CsCl-type rhodium aluminide (cell and coordinates from the r²SCAN meta-GGA) was studied in HSE06 + Boltzmann transport with a constant relaxation time (remark: the same calculation in r2SCAN missed its lab check on Hall coefficients for a constant mean free path; the mean Hall coefficient's sign depends on the scattering that is assumed), where its normal Hall coefficient at 295 K (low field, negative for n-type conduction) equals 0.923 ×10⁻¹⁰ m³/C.